## Hf4PtAg in P4/mmm, No. 123, (001)-oriented surface
BEEF-vdW, on RPBE's structures results
adsorption energy of O by BEEF-vdW: -2.73 eV

## V6AuAl in Pm-3, No. 200
r2SCAN results
largest atomic moment: 1.03 μB
magnetisation: 0.00 T
size of the spin polarisation at Fermi level: 0.00 %
lead of parallel spins over the best other order: -13 meV per magnetic atom

## SrLa2Sc2O7 in I4/mmm, No. 139
r²SCAN+U, at the ground state's structure results
estimated depth of Ce³⁺'s 5d level below the conduction band: -0.36 eV

## Bi3GaO6 in Cm, No. 8, no spin
r²SCANh results
calculated least direct gap: 3.57 eV
density: 8.45 g/cm³